## V2InO6 (C2/m)
PBEsol+DMFT results
highest long-lived on-site d-electron moment in the paramagnetic (PM) phase: 0.417 μB
maximum equal-time d-shell moment: 1.492 μB
ratio of the quasiparticle effective mass to the band mass: 1.665

## W2NbAl5 (I4/mmm)
PBEsol+DMFT results
highest long-lived on-site d-electron moment in the paramagnetic (PM) phase: 0.085 μB
maximum equal-time d-shell moment: 1.722 μB
ratio of the quasiparticle effective mass to the band mass: 1.026

## Fe6BSi2 (P-62m), +3% (0001) biaxial strain
PBEsol+DMFT results
highest long-lived on-site d-electron moment in the paramagnetic (PM) phase: 1.466 μB
maximum equal-time d-shell moment: 2.132 μB
ratio of the quasiparticle effective mass to the band mass: 3.289

## HfVCr2N2 (Amm2), using the HfVMo2N2 cell parameters
PBEsol+DMFT results
highest long-lived on-site d-electron moment in the paramagnetic (PM) phase: 2.187 μB
maximum equal-time d-shell moment: 2.897 μB

## FeNi2B (Pnma), +0.5% (001) biaxial strain
PBEsol+DMFT results
highest long-lived on-site d-electron moment in the paramagnetic (PM) phase: 1.809 μB
maximum equal-time d-shell moment: 2.333 μB

## ZrCo5NiGe6 (Cmm2), -1% biaxial strain in the (010) plane
PBEsol+DMFT results
highest long-lived on-site d-electron moment in the paramagnetic (PM) phase: 0.234 μB
maximum equal-time d-shell moment: 1.406 μB
ratio of the quasiparticle effective mass to the band mass: 1.352

## Fe3Co3PdNi5 (Pmm2), at a pressure of 12 GPa
PBEsol+DMFT results
highest long-lived on-site d-electron moment in the paramagnetic (PM) phase: 2.399 μB
maximum equal-time d-shell moment: 2.665 μB

## Pd6CoAl2 (Fmmm)
PBEsol+DMFT results
highest long-lived on-site d-electron moment in the paramagnetic (PM) phase: 1.854 μB
maximum equal-time d-shell moment: 1.960 μB

## Co7Rh (I4/mmm)
PBEsol+DMFT results
highest long-lived on-site d-electron moment in the paramagnetic (PM) phase: 1.296 μB
maximum equal-time d-shell moment: 1.776 μB
ratio of the quasiparticle effective mass to the band mass: 4.114

## NaRuBiSbO6 (R3), +1.2% biaxial strain in the (0001) plane
PBEsol+DMFT results
highest long-lived on-site d-electron moment in the paramagnetic (PM) phase: 0.915 μB
maximum equal-time d-shell moment: 1.388 μB

## LaMnSbO6 (P312), -1% (0001) biaxial strain
PBEsol+DMFT results
highest long-lived on-site d-electron moment in the paramagnetic (PM) phase: 2.954 μB
maximum equal-time d-shell moment: 3.155 μB

## TiFe2In (P4/mmm)
PBEsol+DMFT results
highest long-lived on-site d-electron moment in the paramagnetic (PM) phase: 0.662 μB
maximum equal-time d-shell moment: 1.838 μB
ratio of the quasiparticle effective mass to the band mass: 1.942

## Hf2CuCo3 (P63/mmc)
PBEsol+DMFT results
highest long-lived on-site d-electron moment in the paramagnetic (PM) phase: 0.452 μB
maximum equal-time d-shell moment: 1.502 μB
ratio of the quasiparticle effective mass to the band mass: 1.677

## La2Co (R-3m), using the La2Rh cell parameters
PBEsol+DMFT results
highest long-lived on-site d-electron moment in the paramagnetic (PM) phase: 0.032 μB
maximum equal-time d-shell moment: 1.397 μB
ratio of the quasiparticle effective mass to the band mass: 1.049

## IrCo5 (P-62m), +2.4% shear strain between [1-100] and [0001]
PBEsol+DMFT results
highest long-lived on-site d-electron moment in the paramagnetic (PM) phase: 0.639 μB
maximum equal-time d-shell moment: 1.596 μB
ratio of the quasiparticle effective mass to the band mass: 1.842

## CaLaCo4Ge4 (P4/mmm)
PBEsol+DMFT results
highest long-lived on-site d-electron moment in the paramagnetic (PM) phase: 0.188 μB
maximum equal-time d-shell moment: 1.410 μB
ratio of the quasiparticle effective mass to the band mass: 1.287

## MnRhNi6 (Fmmm)
PBEsol+DMFT results
highest long-lived on-site d-electron moment in the paramagnetic (PM) phase: 3.471 μB
maximum equal-time d-shell moment: 3.651 μB

## Ir2PtNi (Pmm2)
PBEsol+DMFT results
highest long-lived on-site d-electron moment in the paramagnetic (PM) phase: 0.173 μB
maximum equal-time d-shell moment: 1.051 μB
ratio of the quasiparticle effective mass to the band mass: 1.223

## Ca2FeRh3 (R-3m)
PBEsol+DMFT results
remark: not the ground state
highest long-lived on-site d-electron moment in the paramagnetic (PM) phase: 2.411 μB
maximum equal-time d-shell moment: 2.673 μB

## Nb8Cr (I4/mmm)
PBEsol+DMFT results
highest long-lived on-site d-electron moment in the paramagnetic (PM) phase: 0.616 μB
maximum equal-time d-shell moment: 2.098 μB
ratio of the quasiparticle effective mass to the band mass: 1.195

## Ti2Co3Ni2Al3 (P4mm), ε_[100] = +1.5%, uniaxial
PBEsol+DMFT results
highest long-lived on-site d-electron moment in the paramagnetic (PM) phase: 0.361 μB
maximum equal-time d-shell moment: 1.628 μB
ratio of the quasiparticle effective mass to the band mass: 1.403

## CaRhCl6 (R-3), applied [0001]–[11-20] shear of +1.12%
PBEsol+DMFT results
highest long-lived on-site d-electron moment in the paramagnetic (PM) phase: 0.522 μB
maximum equal-time d-shell moment: 1.368 μB
ratio of the quasiparticle effective mass to the band mass: 1.532

## Cr4C3O (Cmmm)
PBEsol+DMFT results
highest long-lived on-site d-electron moment in the paramagnetic (PM) phase: 2.338 μB
maximum equal-time d-shell moment: 2.813 μB

## BaSrNiSbO6 (F-43m), +2% biaxial strain in the (001) plane
PBEsol+DMFT results
highest long-lived on-site d-electron moment in the paramagnetic (PM) phase: 0.731 μB
maximum equal-time d-shell moment: 1.401 μB
ratio of the quasiparticle effective mass to the band mass: 2.673